We ran PBEsol+SOC on a Cl atom occupying an O lattice site (ClO) (site 2 of 5) in K₂MgH₄Cr₂O₁₀ (space group P-1) (1/20 substitution) and found that its total spin magnetic moment of the cell is 1.001 Bohr magnetons, its largest single-site spin moment (m_max) is 0.815 Bohr magnetons and its max. abs. orbital moment on a single atom is 0.022 Bohr magnetons. When Ir₂YP₂ (space group P4/nmm) is calculated with LDA (remark: doubtful: it includes the strain energy of another functional's geometry), the formation enthalpy is -1.07 eV atom⁻¹. We ran r2SCAN on Sc8AsP5S2 (space group Immm) and found that its formation enthalpy is -1.86 eV atom⁻¹. When a (010) film of FeCo2B (about 10 Å thick, with Ni for the outermost Co) is calculated with PBEsol, the magnetic moment per atom is 0.98 μ_B/atom. We ran MACE-MPA-0 (machine-learned potential) on Zn₃Ir₂Ca₃ (space group Cmcm) (remark: without LO-TO splitting) and found that its highest optical phonon frequency at Γ is 211 1/cm. When a Zn atom occupying a Pd lattice site (Zn_Pd) (10-fold site) in Ni₂Pd₂VHf₂As₄ (space group Pm) (1/6 substitution) is calculated with r2SCAN, the ΔE_sub is 1.07 eV. We ran r2SCAN on CdLiRbS₂ (space group F222) and found that its mean atomic volume is 24.4 Å^3/atom. We ran LDA on a (11-20) slab of ordered Sn₀.₂₅Ge₀.₇₅ (space group R-3) (film 5.2 angstroms in thickness) and found that its work function is 4.56 eV. When the (010) surface of MnFeGe (space group Pmmn) (9.4 Å film) is calculated with r2SCAN, the surface energy is 1.71 J/m². We ran PBEsol on Ca4Ag2CN (space group Amm2) and found that its density of states within about 0.4 eV of the Fermi energy is 0.395 states/eV per atom and its Ca₂AgN–Ca₂AgC mixing energy (Cmcm endmembers as reference) is 2.642 meV/atom. When a sheet of HfSTe (space group P2/m) (2 layers) is calculated with BEEF-vdW, the cleavage energy is 0.22 J/m². When a freestanding sheet of BiSbTe₃ is calculated with PBEsol+D3, the harmonic average of the effective mass of holes over crystal directions is 0.395 m₀.